Within r2SCAN, the (100) surface plane of tetragonal LaIrRhSb$_2$ (P4/nmm, No. 129) (film thickness 9.1 Å) is found to have a density of states within about 0.2 eV of the Fermi level of 0.568 states/eV per atom.
Within r2SCAN, N substituting for O (N$_\text{O}$) (site 3 of 6) in monoclinic CuI$_2$O$_6$ (P2$_1$, No. 4) (site fraction 1/24) is found to have a lattice constant a of 5.605 Å, a lattice constant b of 5.105 Å, a lattice constant c of 9.290 Å, a mean distance from the doped site to its 2 nearest neighbours of 1.925 Å and a change in volume per atom of -0.124 %.
Within r²SCAN+SOC, a neutral tungsten vacancy (VW) in WNbTe4 (P-3m1) (cell size N_atoms = 48) (remark: doubtful: the cells may differ in a second way, such as a distortion that only some of them made, so their differences needn't come from the stated change) is found to have a density of states within about 0.4 eV of the Fermi level of 0.569 states/eV per atom.
Within r²SCAN+SOC, the (100) surface plane of orthorhombic MgNb$_2$S$_4$ (Pnnm, No. 58) (film thickness 11.5 Å) (remark: doubtful: it includes the strain energy of another functional's geometry) is found to have a surface energy of 1.59 J/m².
Within r2SCAN, MnTeMoO6 (P21212) (remark: not the ground state) is found to have a largest spin moment on one atom of 4.340 μB.
A neutral Fe vacancy (site 1 of 3) in Hf2Fe7 (C2/m) (36-atom cell, Hf-rich) was studied in r2SCAN, where its formation energy equals 2.64 eV.
Ag substituting for Li (Ag$_\text{Li}$) (next to 6 Cl) in cubic ordered LiCl$_{0.75}$Br$_{0.25}$ (Pm-3m, No. 221) (site fraction 1/16) was studied in HSE06, where its lattice constant a equals 5.251 Å, its mean distance from the doped site to its 6 nearest neighbours equals 2.742 Å and its change in volume per atom equals 2.230 %.
Within OFR2, A15 Mo$_3$Si (Pm-3n, No. 223) is found to have a density of states within about 0.4 eV of the Fermi level of 0.488 states/eV per atom.
ZrNbSn2Te8 (Pm) was studied in BEEF-vdW, where its density of states within about 0.4 eV of the Fermi level equals 0.494 states/eV per atom.
Within r²SCAN-L, C substituting for P (C$_\text{P}$) in tetragonal Ta$_4$CoP (I422, No. 97) (site fraction 1/4) (remark: doubtful: it includes the strain energy of another functional's geometry) is found to have a substitution energy of 2.66 eV.
Al substituting for Sn (Al$_\text{Sn}$) (site 3 of 3) in monoclinic ordered Sn$_{0.375}$Ge$_{0.625}$ (Cm, No. 8) (site fraction 1/12) was studied in LAK, where its density of states within about 0.4 eV of the Fermi level equals 0.115 states/eV per atom.
Within HSE06, the (100) surface plane of orthorhombic Zr$_3$SiO (Cmcm, No. 63) (film thickness 7.0 Å) is found to have a density of states within about 0.2 eV of the Fermi level of 0.482 states/eV per atom.
The (11-20) surface plane of rhombohedral ordered Zr$_{0.5}$Ti$_{0.5}$C (R-3m, No. 166) (film thickness 8.0 Å) was studied in LDA (remark: doubtful: it includes the strain energy of another functional's geometry), where its surface energy equals 3.74 J/m².
A neutral Ti-on-Mn antisite defect (Ti$_\text{Mn}$) in orthorhombic TiMnO$_4$ (Cccm, No. 66) (36-atom supercell, referenced to the pure elements) was studied in HSE06 (remark: doubtful: it includes the strain energy of another functional's geometry), where its formation energy equals -4.52 eV.
Within HSE06, orthorhombic Rb$_2$TiF$_5$ (Immm, No. 71) is found to have a net magnetic moment of 0.12 μB per atom.
Ge substituting for Ga in In3GaSb4 (P-4m2) (1 in 4) was studied in LDA (remark: doubtful), where its net spin moment of the cell equals 0.145 μB and its largest spin moment on one atom equals 0.022 μB.